Formula, Symmetry, System, Theory, Remark, Result
bare RuAl (110) substrate, -, "surface Ru atom (bonded to 6 Al and 4 Ru, and to P of the adsorbate; level with the adsorbate-free surface's top heavy atom; one of 2 alike) beside reacted PCl3 (split into P (on Al and Ru) and 3 × Cl (on Al and Ru)), 1.00 nm⁻² coverage", r2SCAN on r2SCAN+rVV10 geometries, other products may be lower, "ground-state QTAIM charge of Ru -1.61 e; Q_Bader of Ru (final state, incl. core-hole charge) -1.54 e; peak-to-peak variation of the initial-state ruthenium 3d5/2 shift among like atoms 0.06 eV"
titanium disilicide (TiSi₂), Fddd, "Ru diffusing by the vacancy mechanism, Ti-site substitutional–vacancy pair, vacancy also on the Ti site, a shortest and c longest axis", r2SCAN, -, Bader charge on Ru at the saddle point -0.71 e; magnetic moment of Ru at the transition state 0.0 Bohr magnetons; saddle-point relaxation volume 0.0 Å3; nearest ruthenium-silicon distance at the transition state 2.51 angstrom; nearest ruthenium-titanium distance at the transition state 3.18 angstrom
Ru(0001)-(2×2) with 0.25 ML of O in hcp sites, -, "surface Ru atom (bonded to 9 Ru, and to O and C of the adsorbate; 1.2 Å below the adsorbate-free surface's top heavy atom; one of 3 alike) beside intact adsorbed tricarbonyl(1,3-cyclohexadiene)ruthenium, 0.99 nm⁻² coverage", r2SCAN on r2SCAN+rVV10 geometries, -, "ground-state QTAIM charge of Ru 0.19 e; Q_Bader of Ru (final state, incl. core-hole charge) -0.13 e"
Ru interstitial in a-HfO₂, -, "net charge 0, mean of the cells", r2SCAN, a learned potential made the glass, Bader charge of Ru at the highest-energy point of the migration path 0.27 e; total spin magnetic moment at the top of the migration barrier 0 Bohr magnetons; nearest-neighbour distance of Ru at the migration saddle point 1.97 angstrom; strain energy of the glass at the transition state of migration 3.02 eV
clean surface of InGaZnO₄ in the amorphous phase, -, "Ru atom (bonded to 10 C, and to Zn of the surface) of intact adsorbed Ru(EtCp)2, 0.86 nm⁻² coverage", r2SCAN on r2SCAN+rVV10 geometries, "one small patch, and a learned potential made the glass; a bond of the surface opens", "ground-state QTAIM charge of Ru 0.55 e; Q_Bader of Ru (final state, incl. core-hole charge) 0.31 e; Bader electron gain ΔN of the adsorbate in response to core ionization (overestimates the transferred charge) 0.20"
Ru interstitial in a-Zr₂Al₂O₇, -, "q = +4, average of the lowest-energy sites of the cells", r2SCAN, a learned potential made the glass, net atomic charge of Ru from Bader analysis 1.82 e; total magnetisation 2 Bohr magnetons
rhenium (Re), P6₃/mmc, "Ru replacing Re at the I_2 fault, (0001) plane,", r2SCAN, -, QTAIM charge of Ru in the site adjacent to the fault plane -0.29 e; nearest-neighbour distance of Ru at the site closest to the fault plane 2.719 angstrom; QTAIM charge of Ru at a site remote from the fault -0.28 e; Ru nearest-neighbour distance far from the fault plane 2.713 angstrom; V_rel (far from the fault) -1.3 Å3
Ru_Ta substitutional defect in amorphous TaC, -, avg. over sites, r2SCAN, a learned potential made the glass, net atomic charge of Ru from Bader analysis 0.11 e; Bader volume of Ru 16.1 Å3; magnetic moment of Ru 0.0 Bohr magnetons; nearest-neighbour distance from Ru 2.09 angstrom